Calculations on the reaction O-[C3H9Si]* + AlCl3 → O-AlCl2* + [C3H9Si]Cl at a full inhibitor layer of (dimethylamino)trimethylsilane (bound by SiMe3(NMe2) + H* → SiC3H9* + C2H7N; 2.8 per nm²) on amorphous SiO<sub>2</sub> surface with an OH density of 4.1 nm⁻² (1.45 nm² supercell) with r²SCAN+rVV10 (remark: one patch of a glass that a learned potential made; the slab has a lower form) yield a partial charge of the reacting O atom at the transition state from Bader analysis of -1.66 e, a partial charge of the reacting Si atom at the transition state from Bader analysis of 2.82 e, a partial charge of the reacting Al atom at the transition state from Bader analysis of 2.50 e and a partial charge of the reacting Cl atom at the transition state from Bader analysis of -0.78 e.
With r²SCAN+rVV10, we obtain for the reaction [C5H9O2]* + Mo(CO)6 → [C5H9O2]Mo(CO)5* + CO at a full inhibitor layer of pivalic acid (bound by tBuCOOH + OH* → C5H9O2* + H2O; 3.6 per nm²) on amorphous Al<sub>2</sub>O<sub>3</sub> surface with an OH density of 7.2 nm⁻² (1.11 nm² supercell) (remark: one patch of a glass that a learned potential made; the slab has a lower form) a partial charge of the reacting O atom at the transition state from Bader analysis of -1.26 e, a partial charge of the reacting Mo atom at the transition state from Bader analysis of 1.42 e and a partial charge of the reacting C atom at the transition state from Bader analysis of 1.16 e.
Calculations on the reaction [C2H3O2]* + HfCp2Cl2 → Cl* + [C2H3O2]Hf(C5H5)2Cl* (HfCp2Cl2 = dichlorobis(cyclopentadienyl)hafnium) at a full inhibitor layer of acetic acid (bound by AcOH + OH* → C2H3O2* + H2O; 6.7 per nm²), less one molecule per cell, on amorphous HfO<sub>2</sub> surface with an OH density of 6.7 nm⁻² (1.19 nm² supercell) with r²SCAN+rVV10 (remark: an unconfirmed saddle; one patch of a glass that a learned potential made) yield a partial charge of the reacting O atom at the transition state from Bader analysis of -1.31 e and a partial charge of the reacting Cl atom at the transition state from Bader analysis of -0.72 e.